Computed values

* H in an interstitial site of the Σ3 (112)[1-10] symmetrical tilt boundary in CsCl-structured RuAl, areal solute density 1/0.87 nm⁻²: DFT-r2SCAN (remark: not checked against measurements; the host has moments that may be an artifact) E_seg,min (bulk interstitial reference in RuAl, negative = bound) -0.28 eV